{"compound": "TaNi", "space_group": "P4/mmm", "method": "r2SCAN", "ΔE_f [eV atom⁻¹]": -0.2}